Calculated properties

low-density a-InGaZnO₄ model with ρ = 5.24 g·cm⁻³, In atom (bonded to 5 O; 3.12 Å from the defect) at an O vacancy (charge +2; the missing O was bonded to 1 In, 1 Ga and 1 Zn; nearest metals In at 2.5 Å, Zn at 2.7 Å, Ga at 2.8 Å, Zn at 3.0 Å and In at 3.1 Å); LAK on r²SCAN geometries (remark: such values missed their lab check, which had only other elements; a learned potential made the glass); C_Q (e²qQ/h) of ¹¹⁵In: 173 MHz